Calculated properties

Formula & Method & Remark & Energy of the substitutional Ru above the most stable state of Ru there [eV] & Energy of the pair of substitutional Ru and a vacancy on Mo sites above the most stable state of Ru there [eV] & Energy of the Ru interstitial or interstitialcy above the most stable state of Ru there [eV] \\
\hline
diffusion of Ru along a Σ9 (114)[1$\bar{1}$0] symmetrical tilt grain boundary in body-centred cubic Mo & PBEsol & the same calculation in r2SCAN missed its lab check & 0.00 & 1.55 & 0.97 \\